DFT results

Q: What does r²SCAN+rVV10 give for the reaction O-AlMeCl* + N2O → O-AlCl(OMe)* + N2 (oxidant's insertion; following O-H* + AlMe2Cl → O-AlMeCl* + CH4; the grafted Al is bonded to one O and two OH of the surface) on hydroxylated α-Al2O3(0001), with 15.3 bridging OH per nm² (1.37 nm² cell)?
A: The TS partial charge on the reacting C atom (Hirshfeld partitioning) is -0.18 e, the TS partial charge on the reacting N atom (Hirshfeld partitioning) is 0.13 e, the TS partial charge on the reacting O atom (Hirshfeld partitioning) is -0.14 e, the vacuum-aligned highest occupied eigenvalue of the slab in the final state without any gas-phase product is -6.31 eV and the lowest unoccupied energy level of the product slab with respect to vacuum, without any gaseous by-product is -1.14 eV.